DFT results

Q: What does RPBE give for the (0 0 1) surface of C54-titanium disilicide (4.3 Å thick film)?
A: The work function is 3.8 eV.
As measured, TiSi2 (Fddd) has a work function of 4 eV (approximate mid-value of reported values).

Q: What does vdW-DF-cx give for 3R-molybdenum ditelluride?
A: The calculated widest gap near the Fermi level is 0.807 eV and the calculated gap between filled and empty levels is 0.807 eV.
When MoTe2 (2H, P63/mmc) is measured, the band gap is 1.0 eV.

Task: estimate the DFT-PBEsol result for 2H-barium manganite in P6_3/mmc.
Answer: density 5.939 g/cm³, mean distance to the nearest neighbour 2.086 Å, lattice constant a 5.655 Å, lattice constant c 4.850 Å and mean distance from Mn to its 6 nearest neighbours 1.899 Å
Experimentally, BaMnO3 (P63/mmc) has a = 5.694, c = 4.806 Å (hexagonal). Experimentally, BaMnO3 (β, hexagonal, P63/mmc) has a density of 6.07 g/cm³ (pycnometry).

Task: estimate the DFT (r2SCAN) result for the point defect Bi_{Hf} in tetragonal HZO in P-4m2 (dopant: Bi, 25%).
Answer: calculated widest gap near the Fermi level 3.429 eV and calculated gap between filled and empty levels 0.310 eV